Simulation summary

Compound	Space group	Case	Theory	Longest F bond length in the first coordination shell [angstrom]	Dilatation ΔV/V [%]
F (elemental fluorine)	Cmce	at a pressure of 8 GPa	HSE06+D3	1.385	-31.99